First-principles data

With GAM, we obtain for ordered Rb2S0.5Se0.5 (#123) ((001) in-plane biaxial strain of -0.5%) a mean biaxial stress (tension positive) of -0.148 GPa.
Calculations on Ge5SnS5Te (P3m1) (-3.6% biaxial strain in the (0001) plane) with LDA yield a mean biaxial stress (tension positive) of -2.151 GPa.